Crystal & System & Method & Remark & Barrier height referenced to the adsorbed state [eV] & Apparent activation energy (TS relative to the separated reactants) [eV] & Reverse activation barrier measured from the adsorbed final state [eV] & Ea,overall incl. desorption (largest energy increase from any state to a later one) [eV] \\
\hline
α-cristobalite SiO2(101) with 4.9 single silanols per nm² & reaction O-Hf(NEt2)3* + H2O → O-Hf(NEt2)2(OH)* + HNEt2 (co-reactant's ligand exchange; following O-H* + Hf(NEt2)4 → O-Hf(NEt2)3* + HNEt2; the grafted Hf is bonded to one O and one OH of the surface), 1.63 nm² cell & HSE06-D3(BJ)//r2SCAN+rVV10 & r2SCAN+rVV10 missed its lab check on barriers; a barrierless path may exist; a lower path may exist & 0.59 & -0.22 & 0.60 & 0.64 \\